We ran hybrid DFT (HSE06) on the hafnium–hafnium complex (Hf$_{Al}$–Hf$_{Al}$) in alpha-alumina [No. 167] (charge -1, spin 1/2, about Ci symmetry, nucleus: Al with 6 O at 1.74 to 2.05 Å, 3.34 Å from the atom with the most spin, mean of 2 alike) and found that its e²qQ/h of ²⁷Al is -10.1 MHz, its asymmetry of the EFG tensor is 0.26, its atomic spin population (Voronoi partitioning) is 0.003 electrons, its N$_{s}$↑ − N$_{s}$↓ in the atom's PAW sphere is 0.002 electrons, its p contribution to the site's PAW-sphere spin magnetisation is 0.002 electrons and its d-orbital spin population in the atom's PAW sphere is 0.001 electrons.

When Ge on Al's site next to Zn on Al's site in wurtzite AlN [P63mc] (charge +1, spin 1/2, about C1 symmetry, nucleus: Al with 4 N at 1.87 to 1.90 Å, 1.9 Å from the atom with the most spin, the lower in isotropic coupling's size of 2 such) is calculated with PBEsol on HSE06 geometries, the e²qQ/h of ²⁷Al is 4.34 MHz and the atomic spin population (Voronoi partitioning) is 0.000 electrons.

When the tellurium–aluminum complex (Te$_{Si}$–Al$_{Si}$) in diamond cubic silicon [No. 227] (charge 0, spin 1/2, about C3v symmetry, nucleus: Al with 3 Si at 2.40 Å and 1 Te at 2.69 Å, part of the defect, 4.27 Å from the atom with the most spin) is calculated with PBEsol on HSE06 geometries (remark: the cell is far too small for this state), the e²qQ/h of ²⁷Al is 18.8 MHz and the atomic spin population (Voronoi partitioning) is 0.017 electrons.

We ran DD-PBE0 on HSE06 geometries on the scandium–aluminum complex (Sc$_{Hf}$–Al$_{Zr}$) in ordered Hf$_{0.5}$Zr$_{0.5}$O$_{2}$ [No. 7] (polar orthorhombic phase, Hf and Zr in alternate (001) planes, charge -1, spin 1/2, about C1 symmetry, nucleus: Al with 6 O at 1.92 to 2.00 Å, part of the defect, 1.94 Å from the atom with the most spin) (remark: this charge is never the stable one) and found that its e²qQ/h of ²⁷Al is 2.99 MHz and its atomic spin population (Voronoi partitioning) is -0.008 electrons.